Computed values

Compound  Symmetry  Method  Remark  Heat of formation [eV atom⁻¹]
GaN4ScY2  C2/m, #12  r2SCAN+D3(BJ)  -  -1.5
As4Au4Bi3Pd4SbSr4  I4mm, #107  HSE06 hybrid DFT  -  -0.6
Sb8SeS5Te6  Cm  PET-OMat-S (machine-learned potential)  doubtful: it includes the strain energy of another functional's geometry  -0.1
LuScNi2Ga4  Amm2  r2SCAN+rVV10  -  -0.7